First-principles data

crystal, symmetry, theory, result
Li4MnFe3O8, P-1, PBE+U, cell parameter a 5.897 angstrom; unit cell dimension b 5.919 angstrom; c lattice constant 6.002 angstrom
Ti2TaVSi8, C222, rev-vdW-DF2, formation energy per atom -0.50 eV/atom